Computed values

| compound | case | theory | remark | principal ¹⁴N hyperfine value (smallest in size) [MHz] | principal ¹⁴N hyperfine value (middle in size) [MHz] | principal ¹⁴N hyperfine value (largest in size) [MHz] | core-polarization part of the isotropic ¹⁴N hyperfine coupling [MHz] |
|---|---|---|---|---|---|---|---|
| aluminum nitride (AlN) | N interstitial adjacent to Zr incorporated on the Al sublattice, charge -1, spin 1/2, about C1 symmetry, nucleus: N with 2 Al at 1.78 to 1.89 Å and 1 Zr at 2.04 Å, part of the defect and with the most spin | HSE06 | this charge is never the stable one | 5.52 | 5.60 | 68.9 | -21.4 |
| gallium nitride (GaN) | N vacancy adjacent to Ge incorporated on the Ga sublattice, charge +1, spin 1/2, about C3v symmetry, nucleus: N with 1 Ge at 1.92 Å and 3 Ga at 1.97 Å, 1.92 Å from the atom with the most spin, mean of 3 alike | HSE06 | - | 20.3 | 20.4 | 30.3 | -2.90 |